Simulation summary

formula	space group	system	functional	mean IS (vs. InSb) [mm/s]
Ca2MnRh4Sb3	P-4m2	121Sb Mössbauer spectrum	DFT-r2SCAN	2.14
Ba₂AuSb₂	C2/m	Sb-121 Mossbauer data	r2SCAN+rVV10	0.74
InGa₂Sb₃	Cc	Sb-121 Mossbauer data	r2SCAN+rVV10	0.62
Ba2CePaSb4	P2/m	121Sb Mössbauer spectrum	r2SCAN+rVV10	0.87
Ca2Rh3PtSb4	P-4m2	121Sb Mössbauer spectrum	DFT-r2SCAN	1.66
Sb₃Te	Pmm2	Sb-121 Mossbauer data	r2SCAN+rVV10	-3.26